| crystal | symmetry | case | theory | remark | EFS(H2O dissociation, adjacent fragments, r²SCAN) [eV] |
|---|---|---|---|---|---|
| NiAuIn(10-12) slab | P63/mmc | - | DFT (r2SCAN) | on (10−12), O next to In and Ni, H to Ni | -0.27 |
| Mn5B3(100) slab | I4/mcm | - | DFT (r2SCAN) | on the MnB side of (100), O next to Mn, H to B and Mn | -1.21 |
| Y2NpRu3(10-12) slab | P63/mmc | - | DFT (r2SCAN) | on (10−12), O next to Np and Y, H to Ru and Y | -3.18 |
| CaCu2Zn3(0001) slab | P6/mmm | - | DFT (r2SCAN) | on the CaCu2 side of (0001), next to Ca and Cu | -1.58 |
| LiRu2B2 | Cmmm | (100) surface | DFT (r2SCAN) | on (100), next to Ru | -2.72 |
| Hf3Ge2 | P4/mbm | (211) surface | DFT (r2SCAN) | on (211), next to Hf | -3.78 |
| FeCo2B(110) slab | Pnma | - | DFT (r2SCAN) | on (110), next to Co and Fe | -1.54 |
| LaRu4B4(130) slab | P42/n | - | DFT (r2SCAN) | on (130), next to La and Ru | -2.53 |
| Zr2Ti2C3(0001) slab | R-3m | - | DFT (r2SCAN) | on (0001), next to Ti | -3.66 |
| UTaC2(10-14) slab | R-3m | - | DFT (r2SCAN) | on (10−14), O next to U, H to C | -1.86 |
| MnFeB3 | Cmcm | (131) surface | DFT (r2SCAN) | on (131), O next to B, H to B and Fe | -1.06 |
| PrCuGe2(131) slab | Cmcm | - | DFT (r2SCAN) | on (131), O next to Pr, H to Ge | -0.82 |
| BaPdIn2Ge(112) slab | I4mm | - | DFT (r2SCAN) | on the Pd side of (112), O next to Ba and In, H to Pd | -0.85 |
| Zr3Al(111) slab | Pm-3m | - | DFT (r2SCAN) | on (111), O next to Zr, H to Al and Zr | -3.05 |
| VMnB3(010) slab | Cmcm | - | DFT (r2SCAN) | on (010), next to Mn | -0.67 |
| Pt2PdSi(011) slab | Pnma | - | DFT (r2SCAN) | on (011), O next to Si, H to Pd and Pt | -1.00 |